compound; symmetry; case; method; remark; result
gas-phase reaction SiCl(CH3)3 + Si(CH3)(OSiH3)3 → Si(CH3)4 + SiCl(OSiH3)3; -; "second reactant: a molecular model of a methyl; surface modeled: a low-k organosilicate"; transition-state theory with Eckart tunneling on PBE0-D3(BJ)//ωB97X-D3(BJ); "not checked against measurements; another of the model's groups binds in the highest saddle, which may lie too low"; "log10 rate constant (cm3 molecule-1 s-1, 100 °C, high-P limit) -46.4; log10 rate constant (cm3 molecule-1 s-1, 200 °C, high-P limit) -40.0; log10 rate constant (cm3 molecule-1 s-1, 300 °C, high-P limit) -35.8; log10 rate constant (cm3 molecule-1 s-1, 400 °C, high-P limit) -32.8"
MeCp adsorbed on Ru(0001); -; -; RPBE//rev-vdW-DF2; the same calculation in rev-vdW-DF2 missed its lab check; E_form using CH4 gas and H2 gas as references 6.34 eV
tetragonal Pt2Si; I4/mmm, no. 139; Si self-interstitial; r2SCAN; -; "relaxation volume in a 216-site supercell 12.7 Å3; nearest defect atom–Pt distance 2.49 angstrom; Bader charge on the Si point-defect atom 1.45 e"
h-BN-like Al0.75Sc0.25N with 25% Ga substitution on the cation sublattice, layers constrained to be planar; -; stress-free, one quasi-random Al24Sc12Ga12N48 cell; PBEsol; not checked against measurements; total energy relative to the wurtzite structure 152.7 meV per formula unit
gas-phase dissociative attachment (e + SiCl(NH3) → NH3 + SiCl⁻); -; -; B2GP-PLYP-D3(BJ)//ωB97X-D3(BJ); not checked against measurements; thermochemical threshold at 0 K -0.32 eV
Y atom occupying an W site in amorphous WN; -; mean over sites; PBEsol on r2SCAN geometries; "not checked against measurements; a learned potential made the glass; only 2 sites gave a value; sites were chosen for an easy hop of the host's atom"; "E_m into a neighbouring V_W 0.34 eV; vacancy-mechanism activation energy referenced to W self-diffusion, ΔE_m − E_b with E_b positive for attraction -1.22 eV"
ZnInGaO4; R3m; Rh on Zn's site; r2SCAN with HSE06 band edges; such peaks were too low in GaN; peak photon energy emitted if electron capture by the +2 charge state is radiative 0.71 eV
reaction MoCp2* + H* → Mo(Cp)* + CpH* on Mo/Si-terminated tetragonal MoSi2(110); -; -; harmonic transition-state theory on rev-vdW-DF2; "this method missed its lab check on barriers; the saddle is only one stage's, and another may be higher; DFT didn't follow the whole path"; "log10 of the forward rate constant in site⁻¹ s⁻¹ at 200 °C and unit coverages -3.0; log10 of the forward rate constant in site⁻¹ s⁻¹ at 300 °C and unit coverages -0.2; log10 of the forward rate constant in site⁻¹ s⁻¹ at 400 °C and unit coverages 1.8; 300 °C reverse rate constant per site at unit coverages, log10(k/s⁻¹) -1.2"
amorphous InGaZnO_x (In/Ga/Zn molar ratio 1/1/4); -; "Zn atom (bonded to 4 O; 3.97 Å from the defect) at an O vacancy holding two H (charge +2; as one H on metal and a hydroxyl; the missing O was bonded to 4 Zn; nearest metals Zn at 2.0 Å, Zn at 2.3 Å, Zn at 2.3 Å, Zn at 2.3 Å and Zn at 3.5 Å)"; r2SCAN; "not checked against measurements; a learned potential made the glass; without the cell's charged background, about 0.2 eV higher per unit of positive charge; with the core hole its sign may differ"; "initial-state Zn 1s core-level shift (CLS) from the mean Zn binding energy in the defect-free film -0.07 eV; defect-induced initial-state shift in the Zn 1s binding energy of the same atom -0.19 eV"
cubic Mo; Im-3m, no. 229; freestanding 1.12 nm thick membrane with (110) surface orientation, made, 5 atomic layers, with 7.1 F atoms/nm² adsorbed in an ordered layer on the top face, 300 K, current along [1-1-1]; r2SCAN; not checked against measurements; "conductance per unit width in the ballistic limit (Fermi energy shifted by -0.2 eV) 15.2 G₀/nm; conductance per unit width in the ballistic limit (Fermi energy shifted by -0.1 eV) 15.2 G₀/nm; conductance per unit width in the ballistic limit (Fermi energy shifted by +0.1 eV) 14.9 G₀/nm; conductance per unit width in the ballistic limit (Fermi energy shifted by +0.2 eV) 15.8 G₀/nm"
(0001) surface of fluorinated α-Al2O3, 15.3 F atoms/nm²; -; ligand transfer F* + NbCl5 → Cl* + NbFCl4, which hands Cl to a top Al atom (originally bonded to 3 O and 3 F), 1.37 nm² cell; ωB97M-V//r2SCAN+rVV10; not checked against measurements; "adsorption energy E_ads prior to reaction, with negative values for exothermic adsorption -0.42 eV; reaction energy from the separated reactants to the separated products, in the surface's lowest form found 0.79 eV"
isolated system of one neutral nitrogen atom and one neutral manganese atom; -; lowest electronic state found; scalar-relativistic r2SCAN; -; "E(HOMO) at a distance of 0.4 Å -3.93 eV; E(HOMO) at a distance of 0.45 Å -3.88 eV; E(HOMO) at a distance of 0.5 Å -3.38 eV; E(HOMO) at a distance of 0.6 Å -3.12 eV; E(HOMO) at a distance of 0.7 Å -3.13 eV; E(HOMO) at a distance of 0.8 Å -3.27 eV"
gas-phase dissociation Ag(PMe3) → Ag + PMe3; -; -; B2GP-PLYP-D3(BJ)//ωB97X-D3(BJ); not checked against measurements; bond strength (BDE, 0 K) 0.55 eV
a-HfO2 (6.7 OH/nm²); -; "reaction [C4H10O3Si]H* + HfCp(NMe2)3 → [C4H10O3Si]Hf(C5H5)(NMe2)2* + HNMe2 (HfCp(NMe2)3 = (cyclopentadienyl)tris(dimethylamido)hafnium) at a full inhibitor layer of butyltrihydroxysilane (bound by Si(nBu)(OH)3 + OH* → SiC4H11O3* + H2O; 4.2 per nm²), 1.19 nm² cell"; optB88-vdW//r2SCAN+rVV10; "not checked against measurements; from a constrained structure, not a true saddle; one patch of a glass that a learned potential made; the reference layer relaxed to a lower form"; "energy of the transition state with respect to the separated reactants -0.47 eV; transition-state energy relative to the adsorbed state 0.63 eV"
4H-SiC; -; interstitial P atom, 4H polytype, charge +3, no free-carrier scattering, 1e20 defects/cm³; HSE06 (partly with r2SCAN force constants) + T-matrix and Boltzmann transport; "the same calculation in r2SCAN missed its lab check on dopants that give free carriers; the defect's scattering is probably a little low; from a small supercell, whose images affect the defect strongly"; "mean phonon scattering rate at 2 THz due solely to defect-induced IFC changes 0.059 ns⁻¹; mean phonon scattering rate at 3 THz due solely to defect-induced IFC changes 0.34 ns⁻¹; mean phonon scattering rate at 4 THz due solely to defect-induced IFC changes 1.3 ns⁻¹; mean phonon scattering rate at 6 THz due solely to defect-induced IFC changes 11 ns⁻¹; mean phonon scattering rate at 8 THz due solely to defect-induced IFC changes 120 ns⁻¹; mean phonon scattering rate at 12 THz due solely to defect-induced IFC changes 170 ns⁻¹"
hydrogenated amorphous silicon carbide (SiC:H) with 42% H (modelled as Si40C44H60); -; reaction Si-CH3 + HCl → Si-Cl + CH4 of one molecule with one Si-CH3 bond, at one 1.89 Å bond picked for a low product, with the attacked Si bonded to 4 C, and the leaving C to 3 H and 1 Si at angles of 104°, 109° and 122° to the bond; transition-state theory on r2SCAN+rVV10; "not checked against measurements; the glass is a bond-switching model; the highest of 2 saddles; no tunnelling or back reaction"; "log10 of the frequency factor in s⁻¹ at 25 °C, zero-point term included 13.0; log10 of the first-order rate constant in s⁻¹ at 400 °C for a molecule adjacent to the bond 0.1; common logarithm of the rate per bond in s⁻¹ at sorption equilibrium with 1 bar of gas at 400 °C -4.4; log10 of the frequency factor in s⁻¹ at 400 °C, zero-point term included 12.5; log10 of the first-order rate constant in s⁻¹ at 900 °C for a molecule adjacent to the bond 5.2; common logarithm of the rate per bond in s⁻¹ at sorption equilibrium with 1 bar of gas at 900 °C -0.1"